First-principles data

CuAu4 (I4/m) was studied in r2SCAN meta-GGA, where its net moment equals 0.00 μB per atom.
Within r2SCAN+D4, CdIBr (Pmmn) is found to have a net moment of 0.00 μB per atom.